bare Cu(111), inhibitor layer of pyridine (bound by pyridine → C5H4N* + ½ H2), 1.48 nm² cell by rev-vdW-DF2//r2SCAN+rVV10 (remark: r2SCAN+rVV10 missed its lab check on layers' densities and losses; the full layer is unfavourable at 200 °C and 100 Pa) -> reaction energy per added molecule (from 4 to 4.7 per nm²) 0.21 eV, reaction energy per added molecule (from 4.7 to 5.4 per nm²) 1.12 eV
model SiOCH: methylated a-SiO2, 2.8 Si-CH3 nm⁻², 1.4 OH nm⁻², inhibitor layer of aniline (bound by aniline → C6H6N* + H*, opening a bond of the surface), 1.45 nm² cell by rev-vdW-DF2//r2SCAN+rVV10 (remark: r2SCAN+rVV10 missed its lab check on layers' densities and losses; one patch of a glass that a learned potential made; sensitive to the site; the slab may have a lower form; this layer may not form) -> reaction energy per added molecule (from 0 to 0.7 per nm²) -0.88 eV, reaction energy per added molecule (from 0.7 to 1.4 per nm²) -0.62 eV, reaction energy per added molecule (from 1.4 to 2.1 per nm²) -0.34 eV, reaction energy per added molecule (from 2.1 to 2.8 per nm²) -0.20 eV, reaction energy per added molecule (from 2.8 to 3.4 per nm²) -0.29 eV, reaction energy per added molecule (from 3.4 to 4.1 per nm²) -0.13 eV